DFT results

Task: estimate the r2SCAN result for Ti19N20 (space group No. 65).
Answer: modulus of rigidity 183 GPa and Young's modulus E 450 GPa

Task: estimate the r²SCAN+rVV10 result for Tl2In2SiSe6 (space group No. 140).
Answer: magnetic moment per atom 0.00 Bohr magnetons per atom

Q: What does G0W0@r²SCAN give for Rb2Si4O9 (space group P63/m)?
A: The calculated QP gap at the G0W0 level is 8.35 eV.

Q: What does r2SCAN give for CdSc4Hf(AsO4)6 (space group No. 5)?
A: The bulk modulus B0 is 171 GPa.

Task: estimate the r²SCAN+rVV10, without spin-orbit coupling, over all directions result for SiBAsO6 (space group No. 4).
Answer: electron effective mass 0.82 m_e

Task: estimate the r2SCAN result for Fe3Te4(211) surface (space group No. 227).
Answer: WF 4.99 eV

Q: What does r²SCAN+rVV10 give for MgIn2 (space group I41/amd) (no spin)?
A: The bulk modulus B0 is 48 GPa.

Task: estimate the r²SCAN+rVV10 result for Y8Bi7Te9 (space group No. 115).
Answer: E_form -1.23 eV/atom

Q: What does r2SCAN give for W4Al (space group No. 166)?
A: The E_form is -0.01 eV/atom.

Task: estimate the r2SCAN result for Mn2Fe(103) surface (space group No. 139).
Answer: r2SCAN molecular adsorption energy of N2 -1.16 eV

Q: What does r2SCAN give for CaV3Sb4 (space group No. 69)?
A: The V/N is 21.6 Å3/atom.

Q: What does G0W0@r²SCAN (with r²SCAN's spin-orbit coupling added) give for BiAsO3 (space group No. 14)?
A: The calculated direct QP gap (G₀W₀+SOC) is 4.14 eV and the calculated offset of the smallest direct gap above the band gap in G0W0 with SOC is 0.41 eV.

Q: What does HSE06 give for Mg2BeS3 (space group No. 36)?
A: The V/N is 19.5 Å3/atom.

Task: estimate the r2SCAN result for VFeBi (space group F-43m).
Answer: E_form 0.24 eV/atom

Q: What does r²SCAN+U give for Al4Mo2O9 (space group No. 12)?
A: The bulk modulus B0 is 186 GPa.

Task: estimate the r2SCAN result for Cu7Pd24InS14 (space group Cm).
Answer: magnetic moment per atom 0.00 Bohr magnetons per atom